According to LDA on r2SCAN+rVV10 geometries, a free-standing (011) film of 8 cation layers cut from monoclinic (P21/c) Hf0.5Zr0.5O2 (Hf and Zr in alternate planes, with 1 × (O replaced by 2 Cl) on each face per 38 Å² cell) (remark: not checked against measurements) has a surface energy (mean of both faces, relative to the crystal and free HCl and H2O at 0 K) of 0.59 J/m^2, a formation energy relative to bulk monoclinic P21/c and gas-phase HCl and H2O at 0 K of 172.9 meV per cation, a reaction energy ΔEr of the pristine film with HCl, releasing H2O, per O replaced by 2 Cl (negative if favourable) of -2.740 eV and an abs. face-to-face vacuum-level offset of 0.04 eV.